Q: What does r2SCAN+rVV10 give for ZrSb in No. 63?
A: The ωp,max is 2.10 eV and the ωp,max/ωp,mid is 1.0.